Calculations on ordered ZnS0.5Se0.5 (space group Pmc21) with PBEsol yield an E_f of -0.73 eV atom⁻¹.
With rev-vdW-DF2, we obtain for RhIr2 (space group P4/mmm) a DOS within ~0.2 eV of E_F of 1.057 states/eV per atom.